Simulation summary

Calculations on Cs2InH5 (P4/mmm) (-1% uniaxial strain along [110]) with r²SCAN yield an electron effective mass m* of 0.42 mₑ.
Calculations on YOBr (R-3m) (same cell size and shape as YOCl) with LDA yield an electron effective mass m* of 1.24 mₑ.
With revTPSS, we obtain for SnGeSi3 (C2/m) (remark: doubtful) an electron effective mass m* of 0.24 mₑ.
With SCAN, we obtain for CaCdOS (P6_3mc) (uniaxial strain ε = +1% along [0001]) an electron effective mass m* of 0.29 mₑ.
With TPSS, we obtain for Al6Si5 (R-3c) (uniaxial strain ε = +2% along [0001]) an electron effective mass m* of 0.23 mₑ.
Calculations on CIN (Pmmn) with rev-vdW-DF2 yield an electron effective mass m* of 1.37 mₑ.
With WC, we obtain for KRb3Li4Te4 (I4mm) ((001) plane strained biaxially by -0.5%) an electron effective mass m* of 0.23 mₑ.
With r²SCAN, we obtain for Cu2MnI4 (Fmm2) (remark: doubtful) an electron effective mass m* of 2.38 mₑ.
With r2SCAN+D3(BJ), we obtain for C18H8N4O2 (C2/m) (at 6 GPa) (remark: doubtful) an electron effective mass m* of 1.42 mₑ.
With rSCAN, we obtain for tetragonal SiS2 (I-42d) an electron effective mass m* of 0.51 mₑ.
Calculations on Ge3Sn2S2Te3 (R3m) with PBEsol (remark: doubtful: the gap is so narrow that the bands may be inverted) yield an electron effective mass m* of 0.31 mₑ.
Calculations on Y4Ta2O11 (P-1) with r²SCAN yield an electron effective mass m* of 2.71 mₑ.
Calculations on Cs4RbKSb2 (P-62m) with r²SCAN yield an electron effective mass m* of 0.20 mₑ.
Calculations on ZrPt2Se6 (C2/m) with LDA yield an electron effective mass m* of 0.50 mₑ.
With r2SCAN+rVV10, we obtain for C3H3BrO2 (Cmc2_1) (at a pressure of 1 GPa) an electron effective mass m* of 3.48 mₑ.
Calculations on tetragonal urea (CH4N2O) (at a pressure of 2 GPa) with HISS yield an electron effective mass m* of 0.80 mₑ.
Calculations on ferroelectric orthorhombic HfO2 (uniaxial strain ε = -2.25% along [001]) with HSE06 yield an electron effective mass m* of 1.62 mₑ.
Calculations on AgAlClBr3 (P1) with MS2 yield an electron effective mass m* of 0.42 mₑ.
Calculations on RbNa2Ag3P2 (R-3m) with PBEsol+D3(BJ) (remark: doubtful) yield an electron effective mass m* of 0.10 mₑ.
With PBEsol, we obtain for zircon-type LuVO4 (I4_1/amd) ((001) plane strained biaxially by +1.5%) an electron effective mass m* of 1.11 mₑ.
In experiments on KTaO3 (Pm-3m), the electron mass is 0.8 m_e (perovskite, density-of-states, Seebeck coefficient). With HSE06, we obtain for KTaO3 (Pm-3m) an electron effective mass m* of 0.41 mₑ.
Calculations on KPF6 (R-3) (shear strain of +5.4% between the [0001] and [11-20] directions) with HSE06 yield an electron effective mass m* of 0.59 mₑ.
With r2SCAN+D3(BJ), we obtain for As8S9 (R-3m) (remark: doubtful: the gap is so narrow that the bands may be inverted) an electron effective mass m* of 0.21 mₑ.
With LAK, we obtain for Ge2SnSSe2 (C2) (C2 order with 56% unlike pairs) (remark: doubtful) an electron effective mass m* of 0.17 mₑ.